First-principles data

When trigonal Li2Ag4O3 (space group P-3m1) is calculated with PBE+D3(BJ), the DOS near E_F (about ±0.2 eV) is 0.476 states/eV per atom.

We ran DFT-PBEsol on rhombohedral Mo3Cr3Pb2 (space group R32) (remark: doubtful) and found that its DOS near E_F (about ±0.2 eV) is 0.864 states/eV per atom and its maximum local spin moment is 0.976 Bohr magnetons.

We ran DFT-PBE on MnFe2Co (space group P-6m2) (remark: doubtful) and found that its DOS near E_F (about ±0.2 eV) is 1.155 states/eV per atom, its mean Fermi speed is 2.923 10⁵ m/s, its spin polarization P close to the Fermi level is -13.40 %, its maximum local spin moment is 1.331 Bohr magnetons, its directionally averaged bare plasma frequency is 5.549 eV and its free-carrier plasma energy in the ab plane is 5.728 eV.

We ran WC on cubic RuFeCoSi (space group F-43m) (remark: doubtful) and found that its DOS near E_F (about ±0.2 eV) is 0.487 states/eV per atom and its spin polarization P close to the Fermi level is -31.91 %.

When hexagonal HgTe (space group P6_422) is calculated with DFT-PBE (remark: doubtful), the DOS near E_F (about ±0.2 eV) is 0.041 states/eV per atom.

We ran AM05 on orthorhombic CoAgSn2 (space group Pmn2_1) (in the unit cell of CoAgGe2) and found that its DOS near E_F (about ±0.2 eV) is 0.329 states/eV per atom.

We ran DFT-PBE on tetragonal Ba2FeNbO6 (space group P4/mmm) (remark: not the ground state) and found that its DOS near E_F (about ±0.2 eV) is 0.227 states/eV per atom, its spin polarization P close to the Fermi level is -50.98 % and its maximum local spin moment is 3.601 Bohr magnetons.

We ran revPBE+SOC on CrNbS4 (space group P-6m2) (at 2 GPa) (remark: doubtful) and found that its DOS near E_F (about ±0.2 eV) is 0.476 states/eV per atom.